Relaxed structures from a DFT study of BCl3 adsorbed on Ge(111), with one Cl on each top Ge atom

They can include metastable forms and reference structures, such as a clean host or a free molecule. Learned potentials proposed many of the starting structures, and made any amorphous part.

A slab (BCl12Ge54H9), relaxed in r2SCAN+rVV10 with the first 27 atoms held:
76
Lattice="11.9997 0 0 -5.9999 10.3921 0 0 0 32" pbc="T T F"
H 0 0 5
H 4 0 5
H 8 0 5
H -2 3.464 5
H 2 3.464 5
H 6 3.464 5
H -4 6.928 5
H 0 6.928 5
H 4 6.928 5
Ge 0 0 6.541
Ge 4 0 6.541
Ge 8 0 6.541
Ge -2 3.464 6.541
Ge 2 3.464 6.541
Ge 6 3.464 6.541
Ge -4 6.928 6.541
Ge 0 6.928 6.541
Ge 4 6.928 6.541
Ge 0 2.309 7.357
Ge 4 2.309 7.357
Ge 8 2.309 7.357
Ge -2 5.773 7.357
Ge 2 5.773 7.357
Ge 6 5.773 7.357
Ge -4 9.237 7.357
Ge 0 9.237 7.357
Ge 4 9.237 7.357
Ge 0.003 2.308 9.793
Ge 4.002 2.306 9.792
Ge 8.002 2.307 9.793
Ge -1.997 5.771 9.794
Ge 2.002 5.77 9.793
Ge 6.003 5.77 9.793
Ge -3.996 9.234 9.793
Ge 0.002 9.235 9.793
Ge 4.003 9.235 9.793
Ge 2.005 1.151 10.614
Ge 6.004 1.151 10.613
Ge 10.004 1.152 10.612
Ge 0.004 4.615 10.617
Ge 4.004 4.614 10.612
Ge 8.005 4.615 10.617
Ge -1.995 8.079 10.617
Ge 2.004 8.079 10.611
Ge 6.005 8.079 10.612
Ge 2.007 1.151 13.062
Ge 6.005 1.151 13.061
Ge 10.006 1.15 13.059
Ge 0.005 4.615 13.067
Ge 4.006 4.612 13.06
Ge 8.006 4.614 13.067
Ge -1.994 8.078 13.067
Ge 2.005 8.079 13.058
Ge 6.006 8.078 13.059
Ge -1.993 3.456 13.844
Ge 2.008 3.458 13.842
Ge 6.007 3.459 13.842
Ge -3.995 6.923 13.844
Ge 0.009 6.924 13.844
Ge 4.007 6.921 13.831
Ge -5.992 10.386 13.834
Ge -1.992 10.387 13.842
Ge 2.007 10.387 13.833
Cl 10.011 3.441 16
Cl 2.012 3.455 15.996
Cl 6.01 3.455 15.996
Cl 0.026 6.928 16
Cl 4.01 6.91 15.985
Cl 7.998 6.928 16
Cl -5.988 10.383 15.989
Cl -1.988 10.386 15.996
Cl 2.009 10.383 15.988
Cl 10.021 0.513 19.036
Cl 2.467 8.323 19.006
Cl 5.481 8.267 19.034
B 3.99 9.165 19.021

A slab (BCl12Ge54H9), relaxed in r2SCAN+rVV10 with the first 27 atoms held:
76
Lattice="11.9997 0 0 -5.9999 10.3921 0 0 0 32" pbc="T T F"
H 0 0 5
H 4 0 5
H 8 0 5
H -2 3.464 5
H 2 3.464 5
H 6 3.464 5
H -4 6.928 5
H 0 6.928 5
H 4 6.928 5
Ge 0 0 6.541
Ge 4 0 6.541
Ge 8 0 6.541
Ge -2 3.464 6.541
Ge 2 3.464 6.541
Ge 6 3.464 6.541
Ge -4 6.928 6.541
Ge 0 6.928 6.541
Ge 4 6.928 6.541
Ge 0 2.309 7.357
Ge 4 2.309 7.357
Ge 8 2.309 7.357
Ge -2 5.773 7.357
Ge 2 5.773 7.357
Ge 6 5.773 7.357
Ge -4 9.237 7.357
Ge 0 9.237 7.357
Ge 4 9.237 7.357
Ge 0.003 2.308 9.793
Ge 4.003 2.307 9.792
Ge 8.002 2.308 9.793
Ge -1.997 5.771 9.794
Ge 2.002 5.771 9.793
Ge 6.003 5.771 9.793
Ge -3.996 9.235 9.793
Ge 0.002 9.235 9.793
Ge 4.003 9.235 9.793
Ge 2.005 1.152 10.613
Ge 6.004 1.152 10.613
Ge 10.004 1.152 10.611
Ge 0.004 4.616 10.617
Ge 4.004 4.615 10.613
Ge 8.005 4.616 10.617
Ge -1.995 8.079 10.617
Ge 2.004 8.08 10.611
Ge 6.005 8.079 10.611
Ge 2.007 1.152 13.061
Ge 6.004 1.152 13.061
Ge 10.006 1.151 13.059
Ge 0.006 4.615 13.067
Ge 4.006 4.614 13.061
Ge 8.006 4.615 13.067
Ge -1.994 8.079 13.067
Ge 2.006 8.079 13.059
Ge 6.006 8.079 13.059
Ge -1.993 3.457 13.844
Ge 2.008 3.459 13.842
Ge 6.007 3.459 13.842
Ge -3.995 6.925 13.844
Ge 0.009 6.925 13.844
Ge 4.007 6.923 13.832
Ge -5.992 10.388 13.832
Ge -1.993 10.388 13.842
Ge 2.007 10.388 13.832
Cl 10.011 3.441 15.999
Cl 2.013 3.456 15.996
Cl 6.01 3.456 15.996
Cl 0.025 6.929 15.999
Cl 4.011 6.918 15.987
Cl 7.997 6.929 15.999
Cl -5.985 10.387 15.987
Cl -1.988 10.387 15.996
Cl 2.008 10.387 15.987
Cl 10.014 0.579 19.02
Cl 2.505 8.363 19.02
Cl 5.519 8.36 19.02
B 4.013 9.231 19.017

A slab (BCl12Ge54H9), relaxed in r2SCAN+rVV10 with the first 27 atoms held:
76
Lattice="11.9997 0 0 -5.9999 10.3921 0 0 0 32" pbc="T T F"
H 0 0 5
H 4 0 5
H 8 0 5
H -2 3.464 5
H 2 3.464 5
H 6 3.464 5
H -4 6.928 5
H 0 6.928 5
H 4 6.928 5
Ge 0 0 6.541
Ge 4 0 6.541
Ge 8 0 6.541
Ge -2 3.464 6.541
Ge 2 3.464 6.541
Ge 6 3.464 6.541
Ge -4 6.928 6.541
Ge 0 6.928 6.541
Ge 4 6.928 6.541
Ge 0 2.309 7.357
Ge 4 2.309 7.357
Ge 8 2.309 7.357
Ge -2 5.773 7.357
Ge 2 5.773 7.357
Ge 6 5.773 7.357
Ge -4 9.237 7.357
Ge 0 9.237 7.357
Ge 4 9.237 7.357
Ge 0.003 2.306 9.793
Ge 4.001 2.307 9.793
Ge 8.002 2.307 9.793
Ge -1.998 5.771 9.793
Ge 2.002 5.771 9.793
Ge 6.003 5.771 9.793
Ge -3.998 9.236 9.793
Ge 0.002 9.235 9.793
Ge 4.003 9.235 9.793
Ge 2.004 1.151 10.62
Ge 6.003 1.152 10.613
Ge 10.004 1.152 10.613
Ge 0.004 4.614 10.612
Ge 4.004 4.615 10.613
Ge 8.004 4.615 10.615
Ge -1.997 8.08 10.612
Ge 2.004 8.079 10.611
Ge 6.004 8.08 10.613
Ge 2.005 1.15 13.072
Ge 6.004 1.151 13.061
Ge 10.005 1.151 13.061
Ge 0.005 4.613 13.06
Ge 4.005 4.614 13.061
Ge 8.005 4.615 13.064
Ge -1.996 8.079 13.06
Ge 2.005 8.079 13.059
Ge 6.006 8.079 13.061
Ge -1.993 3.459 13.841
Ge 2.006 3.462 13.844
Ge 6.006 3.459 13.841
Ge -3.993 6.923 13.841
Ge 0.006 6.923 13.831
Ge 4.006 6.923 13.834
Ge -5.996 10.386 13.844
Ge -1.991 10.386 13.844
Ge 2.006 10.387 13.834
Cl -1.987 3.455 15.995
Cl 2.01 3.474 15.999
Cl 6.008 3.455 15.995
Cl -3.989 6.923 15.995
Cl 0.004 6.917 15.985
Cl 4.01 6.92 15.989
Cl -1.974 10.375 15.999
Cl 2.01 10.385 15.989
Cl 5.996 10.376 16
Cl 1.953 6.308 19.024
B 1.96 8.048 19.023
Cl 0.458 8.926 19.022
Cl 3.471 8.911 19.034

A slab (BCl12Ge54H9), relaxed in r2SCAN+rVV10 with the first 27 atoms held:
76
Lattice="11.9997 0 0 -5.9999 10.3921 0 0 0 32" pbc="T T F"
H 0 0 5
H 4 0 5
H 8 0 5
H -2 3.464 5
H 2 3.464 5
H 6 3.464 5
H -4 6.928 5
H 0 6.928 5
H 4 6.928 5
Ge 0 0 6.541
Ge 4 0 6.541
Ge 8 0 6.541
Ge -2 3.464 6.541
Ge 2 3.464 6.541
Ge 6 3.464 6.541
Ge -4 6.928 6.541
Ge 0 6.928 6.541
Ge 4 6.928 6.541
Ge 0 2.309 7.357
Ge 4 2.309 7.357
Ge 8 2.309 7.357
Ge -2 5.773 7.357
Ge 2 5.773 7.357
Ge 6 5.773 7.357
Ge -4 9.237 7.357
Ge 0 9.237 7.357
Ge 4 9.237 7.357
Ge 0.002 2.307 9.793
Ge 4.003 2.307 9.793
Ge 8.003 2.308 9.794
Ge -1.998 5.771 9.793
Ge 2.003 5.772 9.793
Ge 6.004 5.772 9.793
Ge -3.997 9.236 9.792
Ge 0.003 9.237 9.793
Ge 4.003 9.236 9.793
Ge 2.004 1.151 10.613
Ge 6.005 1.153 10.617
Ge 10.004 1.152 10.617
Ge 0.004 4.616 10.612
Ge 4.005 4.616 10.611
Ge 8.004 4.616 10.617
Ge -1.996 8.08 10.613
Ge 2.004 8.081 10.611
Ge 6.005 8.081 10.613
Ge 2.006 1.15 13.061
Ge 6.006 1.151 13.067
Ge 10.006 1.152 13.067
Ge 0.006 4.615 13.059
Ge 4.006 4.615 13.058
Ge 8.006 4.615 13.067
Ge -1.995 8.08 13.061
Ge 2.006 8.08 13.059
Ge 6.008 8.08 13.06
Ge -1.99 3.461 13.844
Ge 2.007 3.459 13.833
Ge 6.005 3.461 13.844
Ge -3.992 6.924 13.842
Ge 0.007 6.924 13.832
Ge 4.009 6.924 13.832
Ge -5.992 10.387 13.842
Ge -1.993 10.388 13.842
Ge 2.008 10.386 13.844
Cl -1.975 3.465 15.999
Cl 2.013 3.456 15.987
Cl 5.997 3.467 15.999
Cl -3.989 6.924 15.996
Cl 0.008 6.923 15.987
Cl 4.017 6.924 15.986
Cl -5.987 10.385 15.996
Cl -1.99 10.386 15.996
Cl 2.011 10.37 15.999
Cl 0.527 4.906 19.022
Cl 3.54 4.909 19.018
B 2.032 5.777 19.016
Cl 2.03 7.517 19.019
